Calculated properties

* amorphous 1:4:1 indium-gallium-zinc oxide, O atom (bonded to 3 Ga; 3.54 Å from the defect) at interstitial H (charge -1; as a hydroxyl; nearest metals Zn at 2.4 Å, Ga at 2.5 Å, Zn at 2.6 Å, Ga at 2.6 Å and In at 3.1 Å): DFT (r2SCAN) (remark: not checked against measurements; a learned potential made the glass; metals trap two of the electrons, and in HSE06 such forms are almost never as stable as charge +1; includes a lasting rearrangement of the glass; without the cell's charged background, about 0.2 eV higher per unit of positive charge; with the core hole its sign may differ) initial-state contribution to the O 1s binding energy shift from the average over O atoms in the defect-free film 0.39 eV, O 1s BE shift (initial state only, same atom, defective minus pristine) -0.11 eV
* bare (0001)-oriented cobalt surface, C atom (bonded to 3 H and Ga, and to Co of the surface) of intact adsorbed GaMe3, coverage 1.19 per nm²: RPBE ΔSCF on r2SCAN+rVV10 geometries (remark: not checked against measurements; at best metastable, as a reacted form is lower) work-function-corrected C 1s BE shift (adsorbate-free surface Φ added) relative to C coordinated to 3 H and one Ga in trimethylgallium (TMG) vapor -1.68 eV
* substitutionally Te-doped InAlP2 (P-4m2, 3.12% of P sites, 6.8×10²⁰ cm⁻³), ordered alloy, periodic array of neutral dopants, at the undoped r2SCAN lattice, no spin-orbit coupling: LAK on r2SCAN geometries (remark: the same calculation in HSE06 missed its lab check) electron optical mass (pristine host, rigid-band model, same carrier concentration) 0.462 m0, rigid-band unscreened plasma energy of the pristine host at equal electron density 1.43 eV
* amorphous 4:1:1 indium-gallium-zinc oxide, H atom (of a hydroxyl; nearest O at 0.980 and 1.73 Å; its O has In at 2.11 Å (which has 6 O), In at 2.29 Å (6 O), In at 2.38 Å (6 O)) at interstitial H (charge +1; as a hydroxyl; nearest metals In at 2.4 Å, In at 2.6 Å, In at 2.7 Å, Ga at 2.8 Å and Ga at 2.8 Å): LAK on r2SCAN geometries (remark: such values missed their lab check, which had only other elements; a learned potential made the glass; includes a lasting rearrangement of the glass) nuclear quadrupole coupling constant C_Q of ²H 0.240 MHz, asymmetry parameter η of the electric field gradient tensor 0.08
* α-GaN, Os incorporated on the Ga sublattice, charge +3, spin 1, about C3v symmetry, nucleus: Ga with 4 N at 1.94 to 1.96 Å, 4.55 Å from the atom with the most spin, mean of 3 alike: hybrid DFT (HSE06) net unpaired spin inside the atomic Voronoi polyhedron 0.001 electrons
* SiCl3F* scission to SiCl3* + F* on Si-terminated ZrSi2 (021) (axis convention c < a < b): harmonic transition-state theory on RPBE//rev-vdW-DF2 (remark: a lower path, on which other bonds change too, may exist; DFT didn't follow the whole path; the reactant is unbound in this method, so this means little) log10 of the forward rate constant in s⁻¹ at 200 °C -0.3, log10 of the forward rate constant in s⁻¹ at 300 °C 1.9, log10 of the forward rate constant in s⁻¹ at 400 °C 3.4
* free-standing wz-AlN(0001) (bulk space group P6_3mc, thickness of 7 cation layers), 2×2 cell, with 3 × (OH⁻ added on the positive face and H⁺ added on the negative face), doped with 1 Lu for Al per 33 Å² cell, dopants in the middle layers: one-shot HSE06 on r2SCAN+rVV10 orbitals and geometries (remark: not checked against measurements; sensitive to the arrangement of H; the k-mesh can miss a band edge; 4f levels left out) ionisation potential at the positive polar surface 6.02 eV, ionisation energy at the polarisation's negative face 4.29 eV, electron affinity χ of the positively poled surface 2.55 eV, electron affinity of the negative polar surface 0.82 eV, calculated band-gap energy (counting any surface states) 3.47 eV
* the reaction Ir(acac)(CO)2* → Ir(CO)2* + acac* on Ir(111) precovered with 6.2 CH3 per nm², 1.61 nm² cell, acac: acetylacetonate: harmonic transition-state theory on r2SCAN+rVV10//rev-vdW-DF2 (remark: the same calculation in rev-vdW-DF2 missed its lab check on clean surfaces' barriers; DFT didn't follow the whole path; may be too fast, as any rise to the separated fragments isn't counted) log10 of the forward rate constant in s⁻¹ at 200 °C -6.0, log10 of the forward rate constant in s⁻¹ at 300 °C -2.7, log10 of the forward rate constant in s⁻¹ at 400 °C -0.3, log10(reaction probability per collision from the gas) at 300 °C, site blocking by the layer ignored -2.2
* N_O near the a-Al2O3/a-In3GaZn2O8 interface, 6.9 Å into the amorphous In3GaZn2O8 from interface 1, at a site bonded to 1 Ga + 1 In + 2 Zn: TASK (remark: one site in one model; a metastable level in HSE06; the glass itself may hold the carrier; the same calculation in HSE06 missed its lab check) (0/-1) charge transition level above the a-In3GaZn2O8 VBM 0.21 eV
* hexagonal (wurtzite) ZnO(10-10), starting from the bare surface, with 2 Cl in place of O at 4.5 per nm², recoil ejection of ZnCl from the surface, kick along the outward normal to the group ZnCl as a whole with ligands that it shared with its neighbours, which has 1 Zn-O, 2 Zn-Cl and 1 Cl-Zn bonds to the surface and whose Zn lies 1.23 Å below the highest atom, 1.34 nm² cell at 0 K: HSE06 on r2SCAN geometries (remark: not checked against measurements) neutral ZnCl removal energy at frozen geometry 6.44 eV
* a-InGaO (In:Ga = 3:1), Ga atom (with a share of the trapped electrons; neighbours O at 1.86, 1.91 and 2.00 Å; nearest metal In at 2.85 Å; 3.43 Å from the defect) at an O vacancy holding one H (charge -1; as H on metal; the missing O was bonded to 2 In and 2 Ga; nearest metals Ga at 1.8 Å, In at 2.3 Å, In at 2.6 Å, Ga at 3.4 Å and Ga at 3.5 Å): DFT (r2SCAN) (remark: not checked against measurements; a learned potential made the glass; the structure isn't a minimum in HSE06; it may ionize in a larger cell; metals trap two of the electrons, and in HSE06 such forms are almost never as stable as charge +1; includes a lasting rearrangement of the glass; without the cell's charged background, about 0.2 eV higher per unit of positive charge; with the core hole its sign may differ) initial-state contribution to the Ga 1s binding energy shift from the average over Ga atoms in the defect-free film 0.28 eV, Ga 1s BE shift (initial state only, same atom, defective minus pristine) 0.02 eV
* zinc-blende InP (F-43m), Ni on In's site, net spin 3 μB at charge 0 and 2 μB at charge -1: hybrid DFT (HSE06) (remark: a real capture probably passes through an excited state; such barriers missed their lab check, and real ones can be far lower) activation barrier for capture of an electron at charge 0, Marcus model 1.42 eV, activation barrier for capture of a hole at charge -1, Marcus model 0.00 eV